DFT results

Q: What does DFT-r2SCAN give for La3Mn2Ga9 in #71?
A: The average QTAIM charge of La is 1.34 e, the average QTAIM charge of Mn is 0.30 e and the average QTAIM charge of Ga is -0.52 e.

Task: estimate the DFT-r2SCAN result for BaAg2CrS4 in I222.
Answer: average QTAIM charge of Ag 0.39 e, average QTAIM charge of Ba 1.53 e, average QTAIM charge of Cr 1.39 e and average QTAIM charge of S -0.93 e

Q: What does DFT-r2SCAN give for Nb2Co5ZnB2 in #127?
A: The average QTAIM charge of Nb is 1.21 e, the average QTAIM charge of Co is -0.27 e, the average QTAIM charge of Zn is 0.07 e and the average QTAIM charge of B is -0.57 e.

Task: estimate the DFT-r2SCAN result for Pd7GaP2Te2 in #139.
Answer: average QTAIM charge of Pd -0.15 e, average QTAIM charge of Ga 0.64 e, average QTAIM charge of P 0.08 e and average QTAIM charge of Te 0.12 e